First-principles data

Within DFT (LDA), an Al<sub>Zn</sub> center in ordered LiZnAs<sub>0.25</sub>P<sub>0.75</sub> [P-43m, #215] (1 out of 8) (remark: doubtful) is found to have an energy of substitution of 0.83 eV.
Within DFT-PBE, a Ti<sub>Nb</sub> center in Ba<sub>3</sub>SrNb<sub>2</sub>O<sub>9</sub> [P-3m1, #164] (1 out of 4) is found to have an energy of substitution of 1.59 eV.
An Al<sub>Mo</sub> center (site 1 of 3) in NbMo<sub>3</sub>S<sub>8</sub> [Pmm2, #25] (1 out of 6) was studied in PET-OMat-S (machine-learned potential) (remark: doubtful: it includes the strain energy of another functional's geometry), where its energy of substitution equals 2.52 eV.
Within DFT-PBE, a Sb<sub>Si</sub> center (site 1 of 3) in TaSi<sub>3</sub>C<sub>2</sub>Ge<sub>2</sub> [Cm, #8] (1 out of 9) (remark: doubtful: it includes the strain energy of another functional's geometry) is found to have an energy of substitution of 2.43 eV.
Within DFT-PBEsol, Zn substituting for Fe in LuFe2 [Fd-3m] (1 in 16) is found to have an energy of substitution of 0.10 eV.
Within DFT-PBE, a Mn<sub>Fe</sub> center (site 1 of 2) in Fe<sub>2</sub>CoNiB<sub>4</sub> [Pm, #6] (1 out of 8) is found to have an energy of substitution of -0.17 eV.
B substituting for C in TiMoC [P3m1] (1 in 9) was studied in MACE-MPA-0 (machine-learned potential), where its energy of substitution equals 0.63 eV.
An In<sub>Zn</sub> center in ordered Zn<sub>2</sub>Sn<sub>0.5</sub>Si<sub>0.5</sub>O<sub>4</sub> [I-4, #82] (1 out of 8) was studied in DFT-PBE (remark: doubtful: it includes the strain energy of another functional's geometry), where its energy of substitution equals 0.85 eV.